| formula | case | functional | remark | Hf 4f7/2 BE shift from the substrate signal [eV] |
|---|---|---|---|---|
| bare (001) surface of monoclinic HfO2 | surface Hf atom (bonded to 4 O, and to 2 O of the adsorbate; 0.7 Å below the adsorbate-free surface's top heavy atom) beside reacted hexafluoroacetylacetone (enol) (split into C5HF6O2 (on Hf and O) and H (on O)), surface coverage 0.95 nm⁻² | HSE06 ΔSCF on r²SCAN+rVV10 geometries | its lab check passed, but had no case like this; the surface is metastable, as it has a lower form; other products may be lower; less sure for a transition metal in a compound | -0.26 |